{"formula": "Ti4TaRh3", "sg": "P4/mmm", "xc": "r2SCAN meta-GGA", "unscreened intraband plasma energy [eV]": 4.36, "smallest principal Drude plasma energy ħω_p [eV]": 2.54, "lowest plasmon energy [eV]": 12.22, "solar energy absorption of an opaque layer [%]": 40, "T_lum (film thickness 10 nm) [%]": 26, "spectral width of the indefinite-permittivity range [eV]": 0.00}